Calculated properties

low-density amorphous InGaZnO<sub>4</sub> (5.53 g/cm³), O atom (bonded to 2 In and 2 Zn; 2.86 Å from the defect) at interstitial H (charge -1; as H on metal; nearest metals In at 1.9 Å, In at 2.0 Å, Zn at 2.2 Å, Ga at 3.2 Å and Zn at 3.3 Å) by HSE06 on r²SCAN geometries (remark: such values missed their lab check; a learned potential made the glass; usually not the lowest form at this charge) -> NQCC C_Q for ¹⁷O 2.19 MHz